Calculated properties

Calculations on Y2Fe2Si2C (space group C2/m) with r²SCAN, with independent particles yield a film's extinction coefficient k at 248 nm of 1.93 and a film's refractive index n at 248 nm of 2.21.